Simulation summary

Compound & Space group & System & Method & Remark & Configurational energy relative to the ordered C2 structure containing 50% unlike pairs [meV atom⁻¹] \\
\hline
Hg2Ge2PAs3 & No. 7 & - & DFT-LDA & doubtful: it includes the strain energy of another functional's geometry & 1.828 \\
Cu2B2SSe3 & C2 & C2 order with 42% unlike pairs & HSE06 hybrid DFT & - & 6.232 \\